Calculated properties

YCo2Zn [R3m], (11-20) surface, 6.0 Å film / DFT-PBEsol / computed band gap 0.0 eV
Ge$_{7}$Sb [No. 160] / PET-OMat-S (machine-learned potential) / mean atomic volume 21 Å³/atom
Sr2GeO4 [P21/c], Ga substituting for Ge, 1 in 4 / DFT-r2SCAN / substitutional energy 2.1 eV
Pd$_{3}$Pt [No. 187], (11-20) surface plane, t$_{film}$ = 5.5 Å / EAM (force field) / surface energy per unit area 2.0 J/m²
Bi$_{2}$SrBaLi$_{2}$ [No. 164], (11-20) surface plane, t$_{film}$ = 4.9 Å / DFT (LDA) / computed band gap 0.8 eV
AlBAs2 [R3m], (11-20) surface, 3.7 Å film / DFT (LDA) / ionization potential 5.6 eV
orthorhombic V$_{2}$O$_{5}$ [No. 59], (100) surface plane, t$_{film}$ = 3.5 Å / DFT-HSE06 / electron affinity χ 4.6 eV; vs observed: V2O5 (Pmmn): electron affinity = 6.46 eV
Al$_{3}$Ag$_{5}$ [No. 115], neutral vacant Ag site (VAg) (site 3 of 4), 32-atom supercell, Ag-rich conditions / OFR2 (remark: doubtful: it includes the strain energy of another functional's geometry) / formation energy E$_{f}$ 0.7 eV
CoFe$_{7}$ [No. 139], neutral vacant Co site (VCo), 32 atoms per supercell / DFT-PBEsol / density of electronic states g(E) within roughly 0.4 eV on either side of the Fermi level 0.974 states/eV per atom / spin polarization around the Fermi energy 19.62 % / total spin magnetic moment of the cell 67.48 μ_B / largest single-site spin moment (m$_{max}$) 2.394 μ_B
ZrSc$_{3}$O [No. 221], neutral vacant O site (VO), 35 atoms per supercell / DFT-r2SCAN / average outward relaxation of the first-neighbor shell around the defect 0.171 Å / max. displacement of host atoms 0.187 Å
AlRuSrO$_{6}$ [No. 149], (11-20) surface plane, t$_{film}$ = 5.0 Å / DFT-PBEsol / electron affinity χ 6.0 eV
MoVNb$_{2}$ [No. 225], (110) surface plane, t$_{film}$ = 4.5 Å / GAM / computed band gap 0.0 eV